First-principles data

Re3Si in Pm-3n | PBEsol+SOC | average DOS within approximately ±0.2 eV of the Fermi level: 0.901 states/eV per atom